DFT results

- SnB2MoO6 in #148: OFR2 computed energy gap 0.00 eV
- CoSnBi in #166: r²SCAN+D3(BJ) ρ 9.958 g/cm^3, ⟨dNN⟩ 2.643 angstrom, unit-cell parameter a 4.251 angstrom, lattice parameter c 24.72 angstrom, Co-site bond length averaged over the 7 nearest neighbours 2.657 angstrom
- BaSrNiSbO6 in #216, +1% isotropic strain within the (001) plane: SCAN+rVV10 computed energy gap 0.00 eV
- CeZrSbO6 in #149: SevenNet-l3i5 (machine-learned potential) softest optical mode frequency at q = 0 (negative if unstable) 88.97 1/cm